First-principles data

At the B3LYP-D4/C-PCM level, the second transition state in the aqueous cleavage of the Si-O bond of Si(OH)2F-OSiH3 (a cluster model of SiO2) by H3PO4 (4 further explicit waters, etchant at 1 mol/L, associative path; at this point: Si-O breaks and H transfer) shows a Si–O distance to the leaving group of 2.286 Å and a magnitude of the unstable-mode frequency of 160 1/cm. At the B3LYP-D4/C-PCM level, the first transition state in the aqueous cleavage of the Si-O bond of Si(CH3)(OH)2-OSiH3 (a cluster model of a low-k organosilicate) by H2O2 (keeping its O-O bond) (3 further explicit waters, etchant at 1 mol/L, associative path; at this point: Si-O forms and 2 H transfers) shows a Si–O distance to the leaving group of 1.739 Å, a magnitude of the unstable-mode frequency of 667 1/cm, a bond-forming Si–O distance of 1.922 Å and a forming bond–leaving group bond angle of 170 degrees. According to B3LYP-D4/C-PCM, the reaction intermediate of Si–O bond hydrolysis by water in SiH(GeH3)2-OH, a molecular cluster representing SiGe, in aqueous solution (3 further explicit waters, in pure water, associative path; at this point: adduct) has a Si–O distance to the leaving group of 1.783 Å. At the B3LYP-D4/C-PCM level, the transition state in the aqueous cleavage of the Si-O bond of Si(CH3)(OH)2-OSiH3 (a cluster model of a low-k organosilicate) by H3PO4 (no further explicit waters, etchant at 1 mol/L, direct path with no adduct; at this point: Si-O forms, Si-O breaks and H transfer) shows a Si–O distance to the leaving group of 1.891 Å, a magnitude of the unstable-mode frequency of 78 1/cm, a bond-forming Si–O distance of 1.819 Å and a forming bond–leaving group bond angle of 84 degrees. At the ωB97X-D3(BJ) level, an intermediate of the gas-phase ligand exchange Rh(acac)(cod) + SiCl4 → Rh(cod)Cl + SiCl3OC(CH3)(CHC(CH3)(O)) (singlet, with both the old and the new bonds; acac: acetylacetonate, cod: 1,5-cyclooctadiene) shows a Si–O separation for the bond created by the reaction of 1.68 Å and a Mayer bond order (MBO) of the Si–O bond created during the reaction of 0.99. According to B3LYP-D4/C-PCM, the second transition state in the aqueous cleavage of the Si-O bond of Si(OSiH3)(OH)2-OSiH3 (a cluster model of SiO2) by F⁻ (4 further explicit waters, etchant at 1 mol/L, associative path; at this point: Si-O breaks) has a Si–O distance to the leaving group of 2.394 Å and a magnitude of the unstable-mode frequency of 148 1/cm. According to B3LYP-D4/C-PCM, the first intermediate in the aqueous cleavage of the Si-O bond of Si(OH)2F-OSi(OH)3 (a cluster model of SiO2) by water (6 further explicit waters, in pure water, associative path; at this point: adduct) has a Si–O distance to the leaving group of 1.636 Å. According to B3LYP-D4/C-PCM, the third transition state in the aqueous cleavage of the Si-O bond of SiF3-OAl(OH)3⁻ (a cluster model of a silicate of Al) by HF with H3O⁺ (3 further explicit waters, etchant at 1 mol/L, its parts already together, associative path; at this point: Si-O forms) has a Si–O distance to the leaving group of 1.725 Å, a magnitude of the unstable-mode frequency of 74 1/cm, a bond-forming Si–O distance of 2.898 Å and a forming bond–leaving group bond angle of 72 degrees. According to B3LYP-D4/C-PCM, the first transition state in the aqueous cleavage of the Si-O bond of Si-OH at a corner of the cube Si8O12, whose other corners bear H (a cluster model of SiO2) by F⁻ (3 further explicit waters, etchant at 1 mol/L, associative path; at this point: Si-F forms) has a Si–O distance to the leaving group of 1.640 Å, a magnitude of the unstable-mode frequency of 178 1/cm, a bond-forming Si–F distance of 2.241 Å and a forming bond–leaving group bond angle of 77 degrees. According to B3LYP-D4/C-PCM, transition state 1 of the Si(OSiH3)2(OH)-OH + H2F3⁻ reaction in water (Si–O scission, cluster model of SiO2) (3 further explicit waters, etchant at 1 mol/L, associative path; at this point: Si-F forms and H transfer) has a Si–O distance to the leaving group of 1.698 Å, a magnitude of the unstable-mode frequency of 136 1/cm, a bond-forming Si–F distance of 2.154 Å and a forming bond–leaving group bond angle of 179 degrees. According to B3LYP-D4/C-PCM, H2O + SiF3-OSiH3 (SiO2 cluster model) in water, fourth transition state of Si-O bond cleavage (2 further explicit waters, in pure water, associative path; at this point: Si-O breaks) has a Si–O distance to the leaving group of 2.248 Å and a magnitude of the unstable-mode frequency of 92 1/cm. According to B3LYP-D4/C-PCM, the third intermediate in the aqueous cleavage of the Si-O bond of SiF-O at a corner of the prism Si6O9, on the edge between its two triangles, whose other corners bear H (a cluster model of SiO2) by acid hydrolysis with H3O⁺ (3 further explicit waters, etchant at 1 mol/L, associative path; at this point: adduct) has a Si–O distance to the leaving group of 1.881 Å.